DFT results

RbRuIF5 (P2_1/m, monoclinic) by r²SCAN+rVV10 → theoretical band-gap energy 0.19 eV
WNiIr (P2_1/m, monoclinic) by r²SCAN → ΔH_f -0.10 eV per atom
Ba(OH)Cl·2H2O (P4/nmm, tetragonal) by GGA-PBE → magnetic moment 0.00 μ_B/atom
La3Mn2Ga3O12 (R3) by r²SCAN → ΔH_f -2.70 eV per atom